Calculated properties

r²SCAN+SOC gives PdPtSn (P-62m) (remark: doubtful) a density of states within about 0.4 eV of the Fermi level of 0.273 states/eV per atom.

SCAN+rVV10 gives a copper-on-palladium substitution in Pd2P (Fm-3m) (1 in 16) a density of states within about 0.4 eV of the Fermi level of 0.601 states/eV per atom.

BEEF-vdW predicts that a selenium-on-phosphorus substitution in LaNiP (P63/mmc) (1 in 12) has a density of states within about 0.4 eV of the Fermi level of 0.559 states/eV per atom.

r²SCAN-L predicts that a rubidium-on-strontium substitution (site 2 of 3) in Sr3Mn2FeO9 (P3m1) (1 in 9) has a density of states within about 0.4 eV of the Fermi level of 0.224 states/eV per atom, a spin polarisation near the Fermi level of 28.72 %, a net spin moment of the cell of 11 μB and a largest spin moment on one atom of 2.833 μB.

HSE06 gives YIrZn (Cmcm) a density of states within about 0.4 eV of the Fermi level of 0.383 states/eV per atom.

r²SCAN+SOC gives a neutral interstitial carbon atom in Nb3Ru (Pm-3n) (32-atom cell) a density of states within about 0.4 eV of the Fermi level of 0.689 states/eV per atom.

BEEF-vdW gives a neutral vacancy on the silver sublattice in AgCuIn2Bi2 (F222) (36-atom cell) a density of states within about 0.4 eV of the Fermi level of 0.409 states/eV per atom.

r²SCAN+rVV10 predicts that a cobalt-on-copper substitution in Cu2NiAsS4 (I-42m) (1 in 8) has a density of states within about 0.4 eV of the Fermi level of 0.534 states/eV per atom.